{"formula": "TlScLi₂S₂Se₂", "sg": "P1", "xc": "HSE", "maximum distance from Tl to its first-shell neighbors [angstrom]": 2.641}
{"formula": "ordered CsBr₀.₇₅I₀.₂₅", "sg": "Cmmm", "xc": "PET-MAD-S 1.6 (machine-learned potential)", "volume [Å3/atom]": 51.3}
{"formula": "Sn2O3", "sg": "R-3", "xc": "GGA-PBEsol", "max. Γ phonon freq. (computed cell) [1/cm]": 616.9}
{"formula": "TiAg3", "sg": "P63/mmc", "case": "+2% biaxial strain in the (0001) plane, other dimensions held", "xc": "MACE-MPA-0 (machine-learned potential)", "remark": "without LO-TO splitting", "top zone-centre optical mode [1/cm]": 177}
{"formula": "Zn₃PbHgS₃Te₂", "sg": "Cm", "xc": "MACE-MPA-0+D3(BJ) (machine-learned potential)", "formation energy per atom [eV atom⁻¹]": -0.43}
{"formula": "Ru₃WMo₄", "sg": "I4/mmm", "xc": "HSEsol", "electronic DOS in a window of about ±0.2 eV centered on the Fermi energy [states/eV per atom]": 0.974}
{"formula": "RuNiSrSiGe", "sg": "C222₁", "xc": "r²SCAN", "formation energy per atom [eV atom⁻¹]": -0.60}
{"formula": "CoCu2In", "sg": "P4/mmm", "xc": "MACE-MPA-0 (machine-learned potential)", "lowest zone-centre optic mode frequency (negative when imaginary) [1/cm]": 102.2}